DFT results

r2SCAN run on PtPd9Ag2 (P4/mmm, #123), cadmium atom occupying a silver lattice site, substituted fraction x = 1/4 finished: DOS within ~0.4 eV of EF = 1.222 states/eV per atom
PET-OMat-S (machine-learned potential) run on Nb8Ni (I4/mmm, #139) (remark: without LO-TO splitting) finished: maximum zone-center phonon frequency (no LO-TO splitting) = 220 cm⁻¹
r2SCAN run on calcium nitride chloride (Ca2NCl) (P63/mmc, #194), neutral nitrogen vacancy, 32 atoms/cell finished: average nearest-neighbor outward relaxation at the defect site = 0.111 Å, maximum host-atom displacement = 0.111 Å
r2SCAN run on Hf2VS4Te2, phosphorus atom occupying a sulfur lattice site (next to 1 Hf and 2 V) in a sheet, substituted fraction x = 1/12 finished: DOS within ~0.4 eV of EF = 0.275 states/eV per atom, near-EF spin polarization = 58.68 %, total spin moment ms of the cell = 3.878 μ_B, max. atomic spin moment ms = 1.585 μ_B
rev-vdW-DF2 run on SrPo (Fm-3m), (001) surface, 10.1 Å film (remark: doubtful: it includes the strain energy of another functional's geometry) finished: γ_surf = 0.4 J/m^2
LDA run on NbSnS2Se2 (C2/m, #12) (remark: doubtful: it includes the strain energy of another functional's geometry) finished: heat of formation = -0.7 eV/atom
optB88-vdW run on Nb2B3 (Cmcm), Ni substituting for Nb (12-fold site), 12.5% Ni finished: DOS within ~0.4 eV of EF = 0.296 states/eV per atom
r2SCAN+D3(BJ) run on Hf5In (P-62m), (10-10) surface, 14.1 Å film finished: DOS within ~0.2 eV of EF = 0.941 states/eV per atom